DFT results

Calculations on Hf₂VSe₃Te₃ (space group Cm) with r²SCAN+D3(BJ) yield a net magnetic moment μ of 0.18 Bohr magnetons per atom.